{"formula": "BaPtSb", "sg": "P-6m2", "case": "(10-11) surface plane", "xc": "the study of a molecule's splitting in DFT (RPBE, on a path from the gas that only a learned potential relaxed)", "remark": "on the Pt side of (10−11)", "activation barrier E_a for dissociating gaseous O2 on the surface, calculated with the RPBE functional [eV]": 0.00}
{"formula": "Ni13Pd2", "sg": "P-1", "case": "(21-3) surface plane", "xc": "RPBE", "remark": "on (21−3), with the saddle 1.27 eV below the gas", "activation barrier E_a for dissociating gaseous O2 on the surface, calculated with the RPBE functional [eV]": 0.00}
{"formula": "Pd2Pt3Hg2Bi4", "sg": "R-3m", "case": "(0001) surface", "xc": "RPBE", "remark": "on (0001), next to Bi and Pd", "activation barrier E_a for dissociating gaseous O2 on the surface, calculated with the RPBE functional [eV]": 0.40, "RPBE energy of the O2 dissociation transition state relative to the gas-phase molecule and clean surface [eV]": 0.40}
{"formula": "CoPt2Zn", "sg": "P4/mmm", "case": "(111) surface plane", "xc": "RPBE", "remark": "on (111), nearest to Co", "activation barrier E_a for dissociating gaseous O2 on the surface, calculated with the RPBE functional [eV]": 0.02}